{"formula": "amorphous In-Zn oxide (In:Zn = 1:2)", "case": "O atom (bonded to 2 In and 2 Zn; 3.91 Å from the defect) at an O vacancy (charge 0; the missing O was bonded to 1 In and 3 Zn; nearest metals In at 1.3 Å, Zn at 1.7 Å, Zn at 2.4 Å, Zn at 2.6 Å and Zn at 3.5 Å)", "xc": "LAK on r2SCAN geometries", "remark": "such values missed their lab check; a learned potential made the glass", "¹⁷O NMR quadrupolar coupling parameter C_Q [MHz]": 3.37}